First-principles data

With HSE06@PBE, we obtain for the (010) surface of AgBi2S3Br (P21/m) (10.0 Å film) an electron affinity of 3.9 eV.

Calculations on Ag2HN (No. 160) with DFT (PBE) yield a lattice constant a of 4.103 Å, a lattice constant c of 11.36 Å, a density of 6.941 g/cm³, a mean distance to the nearest neighbour of 1.660 Å and a mean distance from Ag to its nearest neighbour of 2.282 Å.

With HSE06@PBE, we obtain for zinc-blende SnC(110) surface (No. 216) (5.3 Å thick hydrogen-passivated film) a calculated band gap of 3.1 eV.

With rev-vdW-DF2, we obtain for an isolated sheet of 1T-PtSe2 (No. 164) (thickness 1 layer) a cleavage energy of 0.4 J/m2.

With PET-OMat-S (machine-learned potential), we obtain for TaHfN2(11-20) surface (No. 187) (thickness t = 6.1 Å) a surface energy of 2.0 J/m2.

Calculations on Zn2Be2Se3Te (No. 25) with SevenNet-l3i5 (machine-learned potential) yield an energy of formation of -0.6 eV/atom.

Calculations on a (0001) film of HfTi3 (about 9 Å thick, with In for the outermost Hf) with DFT (LDA) (remark: doubtful) yield a work function of 4.5 eV.

With DFT (PBEsol), we obtain for an Al atom occupying a Ge lattice site (AlGe) (3-fold site) in Ge2SiC (No. 156) (site fraction 1/18) a density of states within about 0.4 eV of the Fermi level of 0.153 states/eV per atom.

With DFT (LDA), we obtain for the neutral Ga vacancy (VGa) (site 1 of 4) in Ga2InAs3 (No. 1) (24-atom simulation cell, with respect to the elemental phases) (remark: doubtful: it includes the strain energy of another functional's geometry) a defect formation energy of 3.2 eV.

Calculations on Co2Rh(001) surface (No. 71) (thickness t = 3.8 Å) with DFT (PBE) yield a density of states within about 0.2 eV of the Fermi level of 1.770 states/eV per atom, a spin polarisation near the Fermi level of -59.27 % and a largest spin moment on one atom of 1.990 μB.

Calculations on B substituting for C (site 1 of 4) in GeSi2C2Sn (P3m1) (1 in 12) with DFT (PBEsol) yield a density of states within about 0.4 eV of the Fermi level of 0.101 states/eV per atom.

Calculations on SnPb4S4Te (No. 8) with DFT (PBEsol) yield a lattice constant a of 7.323 Å, a lattice constant b of 4.228 Å and a lattice constant c of 17.41 Å.

With DFT (PBEsol), we obtain for Al4N3F3 (No. 5) a volume of 10 Å³/atom.

With HSE06@PBE, we obtain for InLiAsCl(11-20) surface (No. 160) (thickness t = 8.4 Å) a calculated smallest direct gap of 2.327 eV.

Calculations on W3TaS7Se (P3m1) with DFT (LDA) yield a density of states within about 0.4 eV of the Fermi level of 0.182 states/eV per atom.

Calculations on HgZnHf2O6 (No. 146) with DFT (PBEsol) yield an energy of formation of -2.5 eV/atom.

With DFT (PBE), we obtain for SnGe4STe4 (No. 8) a shortest distance between two atoms of 2.479 Å.

With DFT (PBEsol), we obtain for FeMnP2 (No. 31) a volume of 11 Å³/atom.

With DFT (PBE), we obtain for an Al atom occupying a Si lattice site (AlSi) in fluorite-type CoSi2 (site fraction 1/16) a density of states within about 0.4 eV of the Fermi level of 0.395 states/eV per atom.

With DFT (LDA), we obtain for a neutral O interstitial (O_i) in SiO2 (No. 182) (36-atom supercell) a net spin moment of the cell of 2 μB and a largest spin moment on one atom of 1.077 μB.

Calculations on the neutral C vacancy (VC) (site 2 of 3) in WZr4C5 (No. 166) (30-atom simulation cell, with respect to the elemental phases) with DFT (r2SCAN) yield a defect formation energy of 1.4 eV.

Calculations on an isolated sheet of Sn3GeTe3SSe4 with DFT (r2SCAN) (remark: doubtful: it includes the strain energy of another functional's geometry) yield an energy of formation of -0.2 eV/atom.

Calculations on In2AsSb(100) surface (No. 31) (thickness t = 9.1 Å) with PBE+D4 yield an electron affinity of 3.9 eV.

With DFT (r2SCAN), we obtain for CsNiCl3-type CdCsBr3(10-10) surface (thickness t = 19.8 Å) an electron affinity of 2.4 eV.